DFT results

We ran an optimally tuned hybrid (PBE-based) on NaLi2GaP2 (P-4m2) and found that its tuned short-range exact-exchange admixture is 24.8 % and its spread of the Wannier function used for tuning is 2.76 Å². When L12 NbRh3 is calculated with PBE, the bulk modulus B is 253 GPa.